First-principles data

| Compound | Symmetry | Functional | CBM effective mass [m0] |
|---|---|---|---|
| Sr3SeO6 | P21/c | DFT-r2SCAN | 0.82 |
| InSn2I5 | No. 140 | r2SCAN+rVV10 | 0.33 |
| C10H10N4O | No. 2 | r2SCAN+rVV10 | 25.00 |
| PdF4 (palladium tetrafluoride) | No. 13 | r2SCAN+rVV10 | 4.50 |
| CsYMnBr6 | No. 149 | r2SCAN+U+rVV10 | 2.30 |
| C32H34Cl4O6W2 | No. 2 | r2SCAN+rVV10 | 23.00 |
| CsCl-type rubidium hydride | - | DFT-r2SCAN | 0.42 |
| Li2CeBiS4 | No. 10 | DFT-r2SCAN | 0.61 |
| NaRa3RuO6 | No. 167 | DFT-r2SCAN | 19.00 |
| C10H4I2O3 | No. 2 | r2SCAN+rVV10 | 2.70 |
| Y2OBr3 | No. 12 | r2SCAN+rVV10 | 1.40 |
| LiAg2RhBr6 | No. 146 | r2SCAN+rVV10 | 3.40 |
| AuSnPSe3 | No. 2 | r2SCAN+rVV10 | 0.84 |
| KYCuBr6 | No. 5 | r2SCAN+rVV10 | 11.00 |
| AgAuCl4 (silver tetrachloroaurate) | No. 15 | r2SCAN+rVV10 | 1.10 |
| ZnUSbO6 | No. 163 | r2SCAN+U | 2.20 |